at 0 K, r²SCAN run on Ti2Sn3O10 (space group P21) finished: maximum clamped Pockels coefficient r^S = 22.18 pm/V, max. n³r^S = 228.9 pm/V, best-direction ratio of clamped n³r to the dielectric constant along the field = 5.91 pm/V